- ScFeRh (space group Imma): PET-OMat-S (machine-learned potential) Voigt–Reuss–Hill shear modulus 55.68 GPa, VRH Young's modulus 142.8 GPa, VRH Poisson's ratio 0.282, longitudinal sound velocity vl (polycrystalline) 5.025 km/s, speed of sound (shear waves, polycrystal) 2.767 km/s, elastic Debye temperature θD 368.2 K